DFT results

[EAM (force field)] ZrTi2Pt9 [P-3m1, No. 164]: polycrystalline transverse sound velocity = 1.343 km s⁻¹, θ_D from the mean sound velocity = 179.9 K
[SevenNet-l3i5 (machine-learned potential)] FeCoPt2 [Cm], (010) surface, 6.7 Å film: surface energy σ = 1.99 J/m²
[DFT (r2SCAN)] Co2Pt2Ni3 [C2/m, No. 12], (100) surface, 4.0 Å film: magnetic moment = 1.10 μ_B/atom
[HSE03] TiRhCu [I4mm], (110) surface, 8.9 Å film: calculated bandgap = 0.00 eV